DFT results

tungsten germanide W5Ge3 in I4/mcm, No. 140; r2SCAN; average phonon frequency of the W atoms 125 cm-1; average phonon frequency of the Ge atoms 210 cm-1
tungsten iron silicide WFeSi in F-43m, No. 216; r2SCAN; average phonon frequency of the W atoms 164 cm-1; average phonon frequency of the Fe atoms 309 cm-1; average phonon frequency of the Si atoms 345 cm-1
TiOBr (titanium(III) oxybromide) in Pmmn, No. 59; r²SCAN+U+rVV10; average phonon frequency of the Ti atoms 261 cm-1; average phonon frequency of the O atoms 420 cm-1; average phonon frequency of the Br atoms 120 cm-1
CH6N2 in P21/c; r²SCAN+rVV10; average phonon frequency of the C atoms 720 cm-1; average phonon frequency of the H atoms 1714 cm-1; average phonon frequency of the N atoms 616 cm-1
Ir2O2F3 in C2/c, No. 15; r2SCAN; ⟨ωph⟩ 363 cm-1; ΘD from the first moment of the phonon DOS 696 K; maximum phonon gap 89 cm-1; vibrational zero-point energy 67.5 meV/atom; specific heat at constant volume at 298 K 0.280 kJ/(kg K)
InAlF6 in R-3; r2SCAN; average phonon frequency of the In atoms 186 cm-1; average phonon frequency of the Al atoms 459 cm-1; average phonon frequency of the F atoms 328 cm-1
Mn2TaS6 in C2/m; r²SCAN+rVV10; average phonon frequency of the Mn atoms 211 cm-1; average phonon frequency of the Ta atoms 100 cm-1; average phonon frequency of the S atoms 256 cm-1
LiBa4Sb3O12 in Im-3m, No. 229; r2SCAN; average phonon frequency of the Li atoms 220 cm-1; average phonon frequency of the Ba atoms 107 cm-1; average phonon frequency of the Sb atoms 234 cm-1; average phonon frequency of the O atoms 388 cm-1
PuNi3-type YNi3; r2SCAN; average phonon frequency of the Y atoms 142 cm-1; average phonon frequency of the Ni atoms 184 cm-1
DyAsSe in Pnma, No. 62; r2SCAN; ⟨ωph⟩ 136 cm-1; ΘD from the first moment of the phonon DOS 261 K; maximum phonon gap 0 cm-1; vibrational zero-point energy 25.3 meV/atom; specific heat at constant volume at 298 K 0.227 kJ/(kg K)
palladium zinc selenide Pd5ZnSe in P4/mmm, No. 123; r2SCAN; average phonon frequency of the Pd atoms 134 cm-1; average phonon frequency of the Zn atoms 131 cm-1; average phonon frequency of the Se atoms 161 cm-1
Zr3N4 (trizirconium tetranitride) in R-3m, No. 166; r2SCAN; average phonon frequency of the Zr atoms 200 cm-1; average phonon frequency of the N atoms 498 cm-1